Simulation summary

[PET-OMAD-S (machine-learned potential)] ordered TiP0.25As0.25Sb0.5 [No. 10]: lowest optical phonon at the zone centre (negative if imaginary) = 62.12 cm⁻¹
[HSE06] Cl6MoNi [No. 148]: lowest optical phonon at the zone centre (negative if imaginary) = 103.8 cm⁻¹
[r2SCAN] Li2ZnTi3O8 [P213], +1.6% biaxial strain in the (001) plane, other dimensions held: lowest optical phonon at the zone centre (negative if imaginary) = 84.00 cm⁻¹, mean electronic relative permittivity = 4.555, long-wavelength refractive index (mean over directions) = 2.134
[vdW-DF3-opt2] Ba3Mg2Cu2Sb4 [P-3m1]: lowest optical phonon at the zone centre (negative if imaginary) = 39.75 cm⁻¹
[r2SCAN] Co4Ni3Ru [No. 25] (remark: doubtful): lowest optical phonon at the zone centre (negative if imaginary) = 62.31 cm⁻¹
[MACE-MPA-0 (machine-learned potential)] Pt7Zr2 [No. 12]: lowest optical phonon at the zone centre (negative if imaginary) = -70.97 cm⁻¹
[PBEsol] Al2MgSnZn [No. 107]: lowest optical phonon at the zone centre (negative if imaginary) = 18.28 cm⁻¹
[PET-MAD-S 1.6 (machine-learned potential)] ordered Sn0.2Ge0.8Se [No. 71]: lowest optical phonon at the zone centre (negative if imaginary) = -104.5 cm⁻¹
[PET-MAD-S 1.6 (machine-learned potential)] ordered Ag2Sn0.5Ge0.5SeTe2 [No. 8]: lowest optical phonon at the zone centre (negative if imaginary) = 18.97 cm⁻¹
[r2SCAN] Au5CdPd6 [No. 10]: lowest optical phonon at the zone centre (negative if imaginary) = 39.11 cm⁻¹
[PBEsol] BrCl2Na3 [No. 164]: lowest optical phonon at the zone centre (negative if imaginary) = 72.41 cm⁻¹, mean electronic relative permittivity = 2.702, long-wavelength refractive index (mean over directions) = 1.644, birefringence (extraordinary less ordinary index) = -0.006
[rVV10] BiP4Sb3Te4 [No. 1]: lowest optical phonon at the zone centre (negative if imaginary) = 23.27 cm⁻¹
[HSE06] In4NiPd [No. 123]: lowest optical phonon at the zone centre (negative if imaginary) = 79.79 cm⁻¹
[EAM (force field)] Fe3NiZr2 [No. 166] (remark: not the ground state): lowest optical phonon at the zone centre (negative if imaginary) = 146.3 cm⁻¹
[PET-OMat-S (machine-learned potential)] VZn5Ag2 [I4/mmm]: lowest optical phonon at the zone centre (negative if imaginary) = 77.79 cm⁻¹
[SevenNet-0 (machine-learned potential)] Cr3Ti2 [No. 139]: lowest optical phonon at the zone centre (negative if imaginary) = 95.16 cm⁻¹
[PET-MAD-S 1.6+D3(BJ) (machine-learned potential)] ordered Hg0.5Zn0.5S0.5Se0.5 [No. 160], +3% (0001) biaxial strain, out-of-plane dimension fixed: lowest optical phonon at the zone centre (negative if imaginary) = 36.25 cm⁻¹
[PET-OMat-S (machine-learned potential)] In2NiPd [No. 156]: lowest optical phonon at the zone centre (negative if imaginary) = 48.93 cm⁻¹
[PBEsol] CaINSr [No. 166]: lowest optical phonon at the zone centre (negative if imaginary) = 49.03 cm⁻¹
[EAM (force field)] FePd3Ag [Cmcm]: lowest optical phonon at the zone centre (negative if imaginary) = 79.11 cm⁻¹
[PET-MAD-S 1.6 (machine-learned potential)] CdZn5Se2Te4 [P3m1]: lowest optical phonon at the zone centre (negative if imaginary) = 24.29 cm⁻¹
[PET-OMat-S (machine-learned potential)] FeLaO3 [No. 221]: lowest optical phonon at the zone centre (negative if imaginary) = -86.04 cm⁻¹
[HSE12s] B2Co3Nb [No. 191]: lowest optical phonon at the zone centre (negative if imaginary) = 125.0 cm⁻¹
[SevenNet-l3i5 (machine-learned potential)] CaNb2O6 [No. 123]: lowest optical phonon at the zone centre (negative if imaginary) = -167.9 cm⁻¹